Calculated properties

Within RPBE on rescaled rev-vdW-DF2 geometries, Zr substituting for one Ni atom in the outermost layer of the ferromagnetic Ni(100) surface (remark: the same calculation in rev-vdW-DF2 missed its lab check on pure metals) is found to have a substitution energy (Zr taken from solid Zr, Ni returned to ferromagnetic solid Ni) of -1.65 eV and a segregation energy (from the like site 5.2 Å deep, negative if this site is favored) of -0.77 eV.